With r2SCAN, we obtain for MnRh5Cu2 (space group I4/mmm) a minimum rhodium–copper bond distance d_min of 2.62 Å, a minimum manganese–rhodium bond distance d_min of 2.65 Å and a minimum Rh–Rh interatomic distance of 2.65 Å. Calculations on Rh2InSi2 (space group I4/mmm, tetragonal) with r2SCAN yield a minimum rhodium–silicon bond distance d_min of 2.37 Å and a minimum rhodium–indium bond distance d_min of 2.94 Å. With r2SCAN, we obtain for Sc4ZnC2Bi (space group P-6m2, hexagonal) a minimum scandium–carbon bond distance d_min of 2.28 Å, a minimum scandium–zinc bond distance d_min of 2.98 Å and a minimum scandium–bismuth bond distance d_min of 3.19 Å. With r2SCAN, we obtain for Ca3PdAl3Si2 (space group P-62m, hexagonal) a minimum aluminum–silicon bond distance d_min of 2.69 Å, a minimum palladium–aluminum bond distance d_min of 2.73 Å and a minimum calcium–palladium bond distance d_min of 2.92 Å. With r²SCAN+U+rVV10, we obtain for NaLiMoBr6 (space group P-31c, trigonal) a minimum molybdenum–bromine bond distance d_min of 2.56 Å, a minimum lithium–bromine bond distance d_min of 2.69 Å and a minimum sodium–bromine bond distance d_min of 2.91 Å. With r²SCAN+U, we obtain for Co3U2O8 (space group Pnnm, orthorhombic) a minimum cobalt–oxygen bond distance d_min of 1.93 Å and a minimum uranium–oxygen bond distance d_min of 1.99 Å. With r2SCAN, we obtain for Mg2Ni12P7 (space group P-3) a minimum nickel–phosphorus bond distance d_min of 2.19 Å and a minimum magnesium–phosphorus bond distance d_min of 2.77 Å. With r2SCAN, we obtain for HfFe2SiC (space group Cmcm, orthorhombic) a minimum iron–carbon bond distance d_min of 1.80 Å, a minimum iron–silicon bond distance d_min of 2.30 Å and a minimum hafnium–carbon bond distance d_min of 2.42 Å. Calculations on CoNi4 (space group R-3m, rhombohedral) with r2SCAN yield a minimum Co–Co interatomic distance of 2.46 Å and a minimum Ni–Ni interatomic distance of 2.46 Å. Calculations on Y8PtCu2 (space group C2/m, monoclinic) with r2SCAN yield a minimum yttrium–copper bond distance d_min of 2.73 Å and a minimum yttrium–platinum bond distance d_min of 2.94 Å. With r2SCAN, we obtain for Ta2Nb3Mo4 (space group P-3m1, trigonal) a minimum niobium–molybdenum bond distance d_min of 2.73 Å, a minimum Mo–Mo interatomic distance of 2.75 Å and a minimum tantalum–molybdenum bond distance d_min of 2.77 Å. Calculations on Sc3PdZn2 (space group P-3m1, trigonal) with r2SCAN yield a minimum scandium–zinc bond distance d_min of 2.85 Å and a minimum scandium–palladium bond distance d_min of 2.86 Å. With r2SCAN, we obtain for NaCdVO4 (space group Cmcm) a minimum vanadium–oxygen bond distance d_min of 1.71 Å, a minimum cadmium–oxygen bond distance d_min of 2.11 Å and a minimum sodium–oxygen bond distance d_min of 2.35 Å. With r²SCAN+rVV10, we obtain for Ba7Bi2AsO2 (space group I4/mmm, tetragonal) a minimum barium–oxygen bond distance d_min of 2.65 Å, a minimum barium–bismuth bond distance d_min of 3.55 Å and a minimum barium–arsenic bond distance d_min of 3.73 Å. Calculations on LaScPt2Ga2 (space group P-3m1, trigonal) with r2SCAN yield a minimum platinum–gallium bond distance d_min of 2.56 Å, a minimum scandium–gallium bond distance d_min of 2.91 Å and a minimum lanthanum–platinum bond distance d_min of 3.31 Å. Calculations on Y6Se3S2 (space group R-3m, rhombohedral) with r²SCAN+rVV10 yield a minimum yttrium–sulfur bond distance d_min of 2.72 Å and a minimum yttrium–selenium bond distance d_min of 2.82 Å.